Simulation summary

Task: estimate the HSE06 result for triclinic C20H17ClN2O4 [P1].
Answer: calculated least direct gap 4.17 eV and calculated band gap with spin-orbit coupling 4.12 eV